Computed values

When monoclinic P21/c HfO<sub>2</sub> doped with 12.5% Sn on the cation sites (relaxed lattice parameters and positions (zero stress), one Hf<sub>28</sub>Sn<sub>4</sub>O<sub>64</sub> SQS, no configurational averaging) is calculated with r2SCAN+rVV10 (remark: not checked against measurements), the mean optical permittivity is 4.56.

We ran r2SCAN (VASP) on Cu_Au at the (111) intrinsic stacking fault in Au (Fm-3m) (remark: not checked against measurements) and found that its segregation energy (on the site nearest the fault plane, negative if bound) is 0.027 eV and its segregation energy (on the lowest site near the fault, negative if bound) is 0.001 eV.

When an O atom (bonded to 1 In and 2 Ga at 1.84 to 2.18 Å) (the higher in coupling of 2 such) in amorphous In-Ga-Zn oxide (In:Ga:Zn = 2:3:1) (defect-free, quenched sample 2) is calculated with HSE06 on r2SCAN geometries (remark: such values missed their lab check; a learned potential made the glass), the quadrupole coupling C_Q of ¹⁷O is 5.45 MHz.

We ran r2SCAN on HSE06 geometries on P on the Si site in quartz (SiO<sub>2</sub>) (P3<sub>2</sub>21) (charge 0, spin 1/2, about C2 symmetry, nucleus: P with 4 O at 1.59 to 1.67 Å, part of the defect and with the most spin) (remark: this charge is never the stable one) and found that its net spin on the atom (in its Voronoi cell) is 0.530 electrons.

We ran r2SCAN+rVV10 on a gain peak (mostly the umbrella of CH3 bonded to N; the higher in wavenumber of 2 such) in the infrared difference spectrum (after less before, reacting groups only, field normal to the surface, 20 cm-1 line width) of the step Ge-H* + SiMe3(NMe2) → Ge-NMe2* + SiHMe3 on Ge(100)-(2×1):H with one H bonded to each Ge of every dimer (in-plane cell area of 1.3 nm²) (remark: the product may have lower forms) and found that its harmonic wavenumber is 1446 cm-1.

We ran DD-PBE0 on HSE06 geometries on a pair made of C on the O site and F on the O site in m-HfO<sub>2</sub> (charge 0, spin 1/2, on the O site with 4 Hf at a mean 2.20 Å and the O site with 3 Hf at a mean 2.08 Å, about C1 symmetry, nucleus: O with 3 Hf at 2.04 to 2.16 Å, 2.99 Å from the atom with the most spin) (remark: this charge is never the stable one) and found that its isotropic ¹⁷O hyperfine coupling a is -5.35 MHz, its axial ¹⁷O hyperfine coupling b (A∥ = a + 2b) is -3.56 MHz, its quadrupole coupling eQVzz/h of ¹⁷O is -0.69 MHz and its net spin on the atom (in its Voronoi cell) is 0.024 electrons.

We ran LAK on r2SCAN geometries on an In atom (bonded to 5 O at 2.05 to 2.27 Å) in amorphous InGaZnO<sub>4</sub> cooled from the melt at 3 K/ps (defect-free quenched configuration #8) (remark: such values missed their lab check, which had only other elements; a learned potential made the glass) and found that its quadrupole coupling C_Q of ¹¹⁵In is 379 MHz.

When an O atom (bonded to 2 Ga and 2 Zn; 3.37 Å from the defect) at interstitial H (charge -1; as a hydroxyl; nearest metals Ga at 2.4 Å, Zn at 2.5 Å, Zn at 2.5 Å, Zn at 2.6 Å and Zn at 3.0 Å) in amorphous Ga-Zn-O with Ga:Zn = 1:2 is calculated with r2SCAN (remark: such values missed their lab check; a learned potential made the glass; it may ionize in a larger cell; metals trap two of the electrons, and in HSE06 such forms are almost never as stable as charge +1), the quadrupole coupling C_Q of ¹⁷O is -2.93 MHz and the field-gradient asymmetry η is 0.68.

We ran HSE06 on r2SCAN geometries on a Zn atom (bonded to 4 O; to 3 O without the defect; 2.51 Å from the defect) at interstitial H (charge -1; as a hydroxyl; nearest metals In at 2.5 Å, Zn at 2.5 Å, In at 2.9 Å, Zn at 3.0 Å and In at 3.2 Å) in amorphous In-Ga-Zn-O (In:Ga:Zn = 2:2:1) (remark: such values missed their lab check; a learned potential made the glass; metals trap two of the electrons, and in HSE06 such forms are almost never as stable as charge +1; includes a lasting rearrangement of the glass) and found that its quadrupole coupling C_Q of ⁶⁷Zn is -14.2 MHz.

We ran RPBE on rescaled r2SCAN geometries on the P–vacancy complex in Rh (Fm-3m) (equilibrium vacancies, 1 bar PH<sub>3</sub> + 1 bar H<sub>2</sub>, compound formation excluded) (remark: not checked against measurements; it has a very soft mode at the vacancy, so its vibrations are rough; beyond the dilute limit, so only a formal value) and found that its log10 of the solubility in P atoms per host atom (100 °C) is 4.8, its log10 of the solubility in P atoms per host atom (400 °C) is 4.0 and its log10 of the solubility in P atoms per host atom (800 °C) is 3.8.

We ran transition-state theory on rev-vdW-DF2//r2SCAN+rVV10 on NH3 adsorbed on a full inhibitor layer of bis(dimethylamino)dimethylsilane (bound by SiMe2(NMe2)2 → SiC6H17N2* + ½ H2; 1.9 per nm²) on clean (0001) surface of ruthenium (1.57 nm² slab cell, gas phase at 10 Pa) (remark: r2SCAN+rVV10 missed its lab check on layers' densities and losses; the reference surface relaxed to a lower form) and found that its log10 of the equilibrium fractional coverage by the intact molecule, ignoring reactions (250 °C) is -8.6.

We ran r2SCAN ΔSCF on r2SCAN+rVV10 geometries on an N atom (bonded to 3 C and Ni; one of 2 alike) of gaseous bis(1-dimethylamino-2-methyl-2-propoxo)nickel (Ni(dmamp)2) (isolated, in vacuum) (remark: its lab check passed, but lacked some of these elements) and found that its core-level N 1s binding energy (from the vacuum level, calibrated to one measured line) is 405.39 eV, its core-level N 1s binding-energy shift (relative to N bonded to 3 H in gaseous NH3) is -0.13 eV, its initial-state part of the N 1s shift (relative to N bonded to 3 H in gaseous NH3) is 1.95 eV and its final-state (screening) part of the N 1s shift (relative to N bonded to 3 H in gaseous NH3) is -2.08 eV.

When a Ga atom (neighbours O at 1.83, 1.88 and 1.89 Å; H at 1.71 Å; nearest metal Zn at 2.63 Å; 1.71 Å from the defect) at an O vacancy holding two H (charge +2; as one H on metal and a hydroxyl; the missing O was bonded to 1 In, 1 Ga and 1 Zn; nearest metals Ga at 1.8 Å, Zn at 2.1 Å, In at 2.1 Å, Ga at 3.0 Å and Zn at 3.6 Å) in amorphous In-Ga-Zn-O (In:Ga:Zn = 2:1:1) is calculated with HSE06 on r2SCAN geometries (remark: such values missed their lab check; a learned potential made the glass; includes a lasting rearrangement of the glass), the quadrupole coupling C_Q of ⁷¹Ga is 19.4 MHz and the field-gradient asymmetry η is 0.65.

We ran r2SCAN+rVV10 on zinc-blende Al<sub>0.67</sub>Sc<sub>0.33</sub>N co-doped with 4.17% Ca on the cation sublattice and 4.17% O on the anion sublattice (relaxed lattice parameters and positions (zero stress), one Al<sub>30</sub>Sc<sub>16</sub>Ca<sub>2</sub>N<sub>46</sub>O<sub>2</sub> SQS, no configurational averaging) (remark: not checked against measurements) and found that its lattice constant a is 4.562 Å.

We ran r2SCAN on an O atom (bonded to 3 In; 3.71 Å from the defect) at interstitial H (charge -1; as a hydroxyl; nearest metals In at 2.6 Å, In at 2.7 Å, In at 3.0 Å, In at 3.2 Å and In at 3.2 Å) in amorphous In2O3 (remark: not checked against measurements; a learned potential made the glass; it may ionize in a larger cell; metals trap two of the electrons, and in HSE06 such forms are almost never as stable as charge +1; includes a lasting rearrangement of the glass; without the cell's charged background, about 0.2 eV higher per unit of positive charge; with the core hole its sign may differ) and found that its initial-state O 1s binding-energy shift (relative to its element's mean in the defect-free film) is -0.30 eV and its initial-state O 1s binding-energy shift (relative to the same atom without the defect) is 0.18 eV.

When La on the Ge site in zinc-blende Ge<sub>0.5</sub>Si<sub>0.5</sub> is calculated with r2SCAN with HSE06 band edges (remark: this method missed its lab check), the highest stable charge is 1 e and the lowest stable charge is -1 e.

We ran PBEsol + a Boltzmann size-effect model on L12 MgAg<sub>3</sub> (Fuchs–Sondheimer p = 0, no grain-boundary scattering, averaged over orientations) (remark: not checked against measurements; its bulk resistivity comes from a calculation that missed its lab check) and found that its square-wire resistivity at 295 K (5 nm wide) is 20.0 μΩ cm, its square-wire resistivity at 295 K (10 nm wide) is 11.5 μΩ cm, its square-wire resistivity at 295 K (20 nm wide) is 7.16 μΩ cm and its square-wire resistivity at 295 K (50 nm wide) is 4.55 μΩ cm.

We ran r2SCAN + a Boltzmann size-effect model on δ-Ni2Al3 (P-3m1) ((11-20) top surface, current along [0001], single crystal with fully diffuse surfaces) (remark: not checked against measurements; its bulk resistivity comes from a calculation that missed its lab check) and found that its thin-film resistivity at 295 K (5 nm thick) is 16.8 μΩ cm, its thin-film resistivity at 295 K (10 nm thick) is 12.6 μΩ cm and its thin-film resistivity at 295 K (20 nm thick) is 9.93 μΩ cm.

When Ir(211) with adsorbed Ir(CH<sub>2</sub>CHCH<sub>2</sub>) is calculated with rev-vdW-DF2 (remark: this method missed its lab check), the formation energy (against Ir(s), CH4(g) and H2(g)) is 1.52 eV.

When the Σ3 (111)[1-10] symmetric tilt grain boundary in bcc Ta is calculated with PBEsol (remark: not checked against measurements; a lower structure may exist; may depend on the cell's size), the work of separation is 4.61 J/m².

When the aqueous reaction H3PO4 + Ga(OH)2(OGaF(OH)(H2O))(H2O) → P(O)(OH)2(OGaF(OH)(H2O)) + Ga(OH)3(H2O) (undissociated molecules at 1 mol/L in pure water, no explicit solvent) is calculated with ωB97M-V/SMD//B3LYP-D4 (remark: checked against only a few measurements), the Gibbs energy of reaction at 25 °C is 1.9 kJ/mol and the electronic energy of reaction is 5.4 kJ/mol.

We ran transition-state theory on rev-vdW-DF2//r2SCAN+rVV10 on the reaction N-H* + Hf(MeCp)2Me(OMe) → N-Hf(MeCp)2Me* + MeOH (with that N pulled off the surface, so that the unit has no bond to the surface; Hf(MeCp)2Me(OMe) = methoxo(methyl)bis(methylcyclopentadienyl)hafnium) on NH<sub>2</sub>/NH<sub>3</sub>-terminated AlN(0001), with NH<sub>2</sub> on 3/4 and NH<sub>3</sub> on 1/4 of the topmost Al atoms (1.00 nm² slab cell, gas phase at 10 Pa) (remark: this method missed its lab check on sticking probabilities; a higher saddle may lie on the way; the polar slab has an unscreened field; with estimated vibrations) and found that its log10 of the rate constant of the reaction from the adsorbed state in s⁻¹ (250 °C) is -9.2.

When the reaction MoOCl4 → MoOCl3* + Cl* at a full inhibitor layer of butanal (bound by butanal → C4H7O* + ½ H2; 4.0 per nm²), less one molecule per cell, on bare W(110) (1.48 nm² cell) is calculated with r2SCAN+rVV10 (remark: not checked against measurements; from a constrained structure, not a true saddle; the inhibitors move aside, over an unknown barrier), the transition-state energy (relative to the separated reactants) is -3.91 eV and the activation barrier (from the adsorbed state) is 0.05 eV.

When an MFM capacitor of tetragonal (P4mm) PbTiO<sub>3</sub> (001) with its Ir-terminated IrAl(001) top and bottom electrodes shorted (16 cation planes thick, ending in TiO2 below and PbO above, CsCl-type IrAl strained to fit the film, abrupt single-domain model, polarized away from the top interface) is calculated with r2SCAN+rVV10 (remark: not checked against measurements; the electrode is strained by up to 8.3%; carriers spilled into the film in r2SCAN+rVV10, so barriers and fields reflect a pinned band edge, not the interface), the out-of-plane zero-field polarization of the structure in the film's middle is 79.3 μC/cm² and the electric displacement field in the film's middle is 77.6 μC/cm².